{"compound": "MgGa2SnN4", "space_group": "I-42m", "method": "evGW0@r²SCAN", "computed lowest direct band-gap energy E_dir [eV]": 2.573}
{"compound": "hexagonal gallium(III) sulfide", "system": "+1% biaxial strain in the (0001) plane", "method": "GW (G0W0@PBEsol)", "computed lowest direct band-gap energy E_dir [eV]": 3.049, "experimental value": "unstrained Ga2S3 (Cc): band gap 3.4 eV"}